DFT-PBEsol predicts that a Sn-on-Nb substitution (12-fold site) in Nb5Se4 in I4/m, No. 87 (1/15 substitution) has a substitution energy of 1.74 eV. DFT-PBEsol predicts that an Au-on-Al substitution in Heusler NbRu2Al (1/8 substitution) has a substitution energy of 2.69 eV. SevenNet-0 (machine-learned potential) gives a C-on-N substitution (next to 1 Al) in In3AlN3P in P3m1, No. 156 (1/12 substitution) a substitution energy of 2.57 eV. vdW-DF-cx gives a Ge substitutional in Ir (iridium) (1/27 substitution) (remark: doubtful: it includes the strain energy of another functional's geometry) a substitution energy of 0.52 eV.